Calculated properties

r2SCAN predicts that GeCSn₆ (No. 8) has a near-Fermi-level density of states (DOS, window half-width ≈ 0.2 eV) of 0.179 states/eV per atom.